Simulation summary

With rev-vdW-DF2//r2SCAN+rVV10, we obtain for the etch step (*Si)SiI3 → *SiI + SiI2(g) (SiI2 leaving; once the site has reacted with 2 HI) on Si(100)-2×1 with the dangling bond of every dimer atom saturated by one H (in-plane cell area of 1.18 nm²) (remark: r2SCAN+rVV10 missed its lab check on desorption; may include the relief of strain in an etched pit) a ΔE_r (final state: separated products) of 1.37 eV and an energy required to desorb the volatile reaction product of 0.67 eV.
With r2SCAN meta-GGA, we obtain for Ga on Mg's site next to a vacancy of O in MgO (Fm-3m) (in its lowest form at each charge) (remark: not checked against measurements) a relaxation volume ΔV_rel of the -1 charge state, Fermi energy at the valence band edge of 14.1 Å3, a relaxation volume in charge state -1 with the Fermi level at the conduction band minimum of 4.3 Å3, a minimum dE_f/dε over defect orientations for biaxial tensile strain in the (001) plane, q = -1, E_F at the VBM of -234 meV/%, an upper bound over defect orientations of the formation energy change per unit tensile biaxial strain in the (001) plane, charge -1, Fermi level at VBM of -188 meV/%, a strain sensitivity of the defect formation energy under [110] uniaxial tensile stress, signed minimum over orientations (q = -1, Fermi level at VBM) of -111 meV/% and a max. dE_f/dε over orientations (uniaxial stress ∥ [110], tensile ε > 0, q = -1, E_F = E_VBM) of -89 meV/%.
Calculations on a parallel bilayer of GaSe-type InS on ZrSe2 midway between AbC AbbA and AbC BccB stacking (site order bottom to top, uppercase = anion, coherently strained layers) with optB86b-vdW (remark: not checked against measurements) yield a ΔV (top vacuum − bottom vacuum) of -10.7 mV.
With DD-PBE0 on HSE06 geometries, we obtain for La substituting for Hf neighboring Mg substituting for Hf (La_Hf–Mg_Hf) in ordered Hf0.5Zr0.5O2 (No. 7) (polar orthorhombic phase, Hf and Zr in alternate (001) planes, charge 0, spin 1/2, about C1 symmetry, nucleus: Zr with 7 O at 2.04 to 2.30 Å, 2.1 Å from the atom with the most spin) (remark: a lower, rearranged state exists; the isotropic part lacks core polarization) a b(⁹¹Zr) (axial hf coupling, A∥ = a + 2b) of 0.55 MHz.